Simulation summary

Calculations on Ti₂In (I4/mmm) with r2SCAN (remark: metallic, and in good metals electrons carry most of the heat) yield a Pugh's ratio B/G of 2.46, a longitudinal sound velocity vL of 5.10 km/s, a transverse sound velocity of 2.62 km/s, a Debye velocity of 2.93 km/s, a TD of 330 K and a lower limit of lattice thermal conductivity of 0.82 W m⁻¹ K⁻¹.
With r2SCAN, we obtain for Ba2Cu4BiSb3 (P-4m2) a 6p orbital population per Bi atom (occupied states) of 3.8, a mean energy of the filled bismuth 6p states measured from the Fermi level of -3.05 eV, a 5s orbital population per Sb atom (occupied states) of 1.7, a mean energy of the filled antimony 5s states measured from the Fermi level of -9.41 eV, a 5p orbital population per Sb atom (occupied states) of 4.2 and a mean energy of the filled antimony 5p states measured from the Fermi level of -2.80 eV.